Computed values

Within r2SCAN, MoSr4O6 (R-3c) is found to have an electronic density of states near the Fermi level (within about 0.4 eV) of 0.262 states/eV per atom, a spin polarization ratio near the Fermi energy of 99.91 % and a largest single-site spin moment (m_max) of 1.213 μ_B.